r2SCAN gives an oxygen–hydrogen defect pair (O_i–H_i) in corundum (aluminum oxide) (charge state +1) (remark: such values missed their lab check) an initial-state O 1s binding-energy shift from the perfect crystal (one atom 2.7 Å from the defect's centre) of 0.26 eV, an initial-state O 1s binding-energy shift from the perfect crystal (one atom 2.8 Å from the defect's centre) of 0.53 eV, an initial-state O 1s binding-energy shift from the perfect crystal (one atom 3.0 Å from the defect's centre) of 0.50 eV and an initial-state O 1s binding-energy shift from the perfect crystal (one atom 3.5 Å from the defect's centre) of 0.71 eV.

r2SCAN gives a fluorine–chlorine defect pair (F_i–Cl_O) in monoclinic zirconium dioxide (space group P21/c) (q = +2, 3-fold coordinated O site, host O–Zr bond lengths 2.05–2.16 Å) (remark: such values missed their lab check) an initial-state O 1s binding-energy shift from the perfect crystal (one atom 2.2 Å from the defect's centre) of 1.22 eV, an initial-state O 1s binding-energy shift from the perfect crystal (one atom 2.5 Å from the defect's centre) of 2.23 eV, an initial-state O 1s binding-energy shift from the perfect crystal (one atom 2.6 Å from the defect's centre) of 0.39 eV, an initial-state O 1s binding-energy shift from the perfect crystal (one atom 2.7 Å from the defect's centre) of 0.59 eV, an initial-state O 1s binding-energy shift from the perfect crystal (one atom 2.8 Å from the defect's centre) of 0.57 eV and an initial-state O 1s binding-energy shift from the perfect crystal (one atom 3.0 Å from the defect's centre) of 0.28 eV.

r2SCAN predicts that Ga on Zn's site next to N on O's site in InGaZnO4 (space group P2/m) (Ga and Zn ordered in rows, charge 0, on the O site with 2 Ga at 1.89 to 1.90 Å and 2 Zn at 1.99 to 2.34 Å) (remark: such values missed their lab check) has an initial-state O 1s binding-energy shift from the perfect crystal (one atom 4.0 Å from the defect's centre) of -0.01 eV and an initial-state O 1s binding-energy shift from the perfect crystal (mean over 2 atoms 4.5 Å from the defect's centre) of -0.10 eV.

r2SCAN predicts that nitrogen in an interstitial position (N_i) in β-gallium(III) oxide (space group C2/m) (charge state +3) (remark: such values missed their lab check; metastable, as the same atoms form a lower defect) has an initial-state O 1s binding-energy shift from the perfect crystal (mean over 2 atoms 1.4 Å from the defect's centre, the lower in value of 2 sorts there) of 3.17 eV, an initial-state O 1s binding-energy shift from the perfect crystal (one atom 1.4 Å from the defect's centre, the higher in value of 2 sorts there) of 3.64 eV, an initial-state O 1s binding-energy shift from the perfect crystal (one atom 2.6 Å from the defect's centre) of 1.06 eV, an initial-state O 1s binding-energy shift from the perfect crystal (mean over 2 atoms 2.7 Å from the defect's centre) of 1.06 eV, an initial-state O 1s binding-energy shift from the perfect crystal (one atom 3.0 Å from the defect's centre) of 1.18 eV and an initial-state O 1s binding-energy shift from the perfect crystal (mean over 2 atoms 3.4 Å from the defect's centre) of 0.90 eV.

r2SCAN gives Al on Si's site next to C on O's site in alpha-quartz SiO2 (space group P3221) (charge +3) (remark: such values missed their lab check) an initial-state O 1s binding-energy shift from the perfect crystal (one atom 4.3 Å from the defect's centre) of 2.67 eV and an initial-state Si 2p binding-energy shift from the perfect crystal (one atom 4.7 Å from the defect's centre) of 3.21 eV.

r2SCAN predicts that a vacancy–gallium defect pair (V_O–Ga_Hf) in HZO (space group Pc) (polar orthorhombic phase, alternating Hf/Zr (001) layers, charge state -1, O site coordinated by 2 Hf (2.04–2.14 Å) and 1 Zr (2.17 Å)) (remark: such values missed their lab check) has an initial-state O 1s binding-energy shift from the perfect crystal (one atom 3.6 Å from the defect's centre) of -0.62 eV.

r2SCAN gives interstitial Ti in monoclinic HfO2 (space group P21/c) (charge +2) (remark: such values missed their lab check; the ground state's spin is unsure) an initial-state O 1s binding-energy shift from the perfect crystal (mean over 2 atoms 1.9 Å from the defect's centre) of 1.18 eV, an initial-state O 1s binding-energy shift from the perfect crystal (mean over 2 atoms 2.0 Å from the defect's centre) of 0.94 eV, an initial-state O 1s binding-energy shift from the perfect crystal (mean over 2 atoms 2.5 Å from the defect's centre) of 0.69 eV, an initial-state O 1s binding-energy shift from the perfect crystal (mean over 2 atoms 3.1 Å from the defect's centre) of 0.43 eV and an initial-state O 1s binding-energy shift from the perfect crystal (one atom 3.4 Å from the defect's centre) of 0.36 eV.